{"formula": "ordered Ga0.5Al0.5N", "sg": "P3m1, no. 156", "xc": "r2SCAN", "lowest energy change on exchanging the positions of two dissimilar atoms [eV]": -0.06}
{"formula": "MnP-type PdGe", "sg": "Pnma, no. 62", "xc": "r2SCAN", "lowest energy change on exchanging the positions of two dissimilar atoms [eV]": 2.01}
{"formula": "BaGaN", "sg": "C2/m, no. 12", "xc": "r2SCAN", "lowest energy change on exchanging the positions of two dissimilar atoms [eV]": 4.09}
{"formula": "BaCaGe", "sg": "Pnma, no. 62", "xc": "r2SCAN", "lowest energy change on exchanging the positions of two dissimilar atoms [eV]": 0.55}